Calculated properties

r2SCAN meta-GGA gives germanium in place of an titanium atom in amorphous Ti42C17N41 (mean over sites) (remark: not checked against measurements; a learned potential made the glass; some hops differ from the host atom's; sites were chosen for an easy hop of the host's atom) an E_b(solute–V_Ti), neighbouring pair, positive for attraction of 0.53 eV.

RPBE on r2SCAN geometries predicts that rhodium in place of an titanium atom in amorphous TiN (mean over sites) (remark: not checked against measurements; a learned potential made the glass; only 2 sites gave a value; sites were chosen for an easy hop of the host's atom) has an E_b(solute–V_Ti), neighbouring pair, positive for attraction of -0.28 eV and a relative activation energy for vacancy hopping vs Ti (barrier difference less binding) of -0.49 eV.